Calculated properties

| Crystal | System | Theory | Remark | ε(+1/0) − E_VBM, 4H-SiC [eV] | ε(0/-1) − E_VBM, 4H-SiC [eV] |
|---|---|---|---|---|---|
| vacant Si site near the SiO2/4H-SiC interface, SiO2 on both polar faces | 1.3 Å into the 4H-SiC from interface 2, the C face, (000-1), of 4H-SiC against SiO2, at a site bonded to 4 C | TASK | one site in one model; a metastable level in HSE06; the defect moves or rebonds away from this site; the same calculation in HSE06 missed its lab check | 2.38 | 2.26 |